Simulation summary

Within HSE06, Au<sub>4</sub>Ag<sub>4</sub>Sn [I4/mmm, tetragonal] is found to have a theoretical VBM–CBM gap of 0.0 eV. Within PBEsol, Nb3Ru [P4/mmm] is found to have a theoretical VBM–CBM gap of 0.0 eV. Pt5Cu7 [Cm] was studied in r2SCAN, where its theoretical VBM–CBM gap equals 0.0 eV. Within HSE06, Cd4HgS4Te [Imm2] is found to have a theoretical VBM–CBM gap of 1.2 eV. Pt7Ni [Fm-3m] (spins alternating (001) planes) was studied in PBEsol, where its theoretical VBM–CBM gap equals 0.0 eV. Zr<sub>2</sub>Co<sub>2</sub>Li [Immm, orthorhombic] (uniaxial strain ε = -3% along [010]) was studied in LDA, where its theoretical VBM–CBM gap equals 0.0 eV. Hf<sub>4</sub>ZrS<sub>5</sub>Se<sub>5</sub> [P3m1, trigonal] was studied in HSE06+D3, where its theoretical VBM–CBM gap equals 0.9 eV. When unstrained Ni3Ga (Cu3Au type, Pm-3m) is measured, the band gap is 0 eV (a metal, no gap). Ni3Ga [I4/mmm] (+0.75% uniaxial strain along [110]) was studied in r2SCAN, where its theoretical VBM–CBM gap equals 0.0 eV.